First-principles data

According to HISS, near-interface oxygen vacancy in a-La₂O₃/a-HfO₂ (4.9 Å from interface 1 in a-La₂O₃, coordinated by 4 La) (remark: one site in one model; shallow levels aren't counted; the defect moves or rebonds away from this site; a lower structure may be missing) has a thermodynamically stable charge state with EF at the valence band maximum of amorphous La₂O₃ of 2 e and a charge state of lowest formation energy at the conduction band minimum of amorphous La₂O₃ of -2 e.
At the r²SCAN level, near-interface oxygen vacancy in a-La₂O₃/a-SiO₂ (6.1 Å from interface 1 in a-La₂O₃, coordinated by 4 La) (remark: one site in one model; shallow levels aren't counted; a nearby site is lower; a lower state of another sort isn't counted; includes a wider rearrangement of the stack; a lower structure may be missing) shows a thermodynamically stable charge state with EF at the valence band maximum of amorphous La₂O₃ of 2 e and a charge state of lowest formation energy at the conduction band minimum of amorphous La₂O₃ of -1 e.